DFT results

We ran LAK on r2SCAN geometries on a Ga atom (bonded to 4 O; 3.15 Å from the defect) at an O vacancy holding one H (charge +1; as H on metal; the missing O was bonded to 1 In, 1 Ga and 1 Zn; nearest metals Ga at 1.8 Å, Zn at 1.9 Å, In at 2.2 Å, Zn at 3.2 Å and Ga at 3.2 Å) in amorphous phase of InGaZnO4 (270 K/ps quench) (remark: such values missed their lab check; a learned potential made the glass; the sign means little, as η is near 1) and found that its NQCC C_Q for Ga-71 is -18.0 MHz.